Computed values

We ran r2SCAN on AgGeSbSe<sub>3</sub> in P2<sub>1</sub>/c and found that its compression modulus is 19 GPa.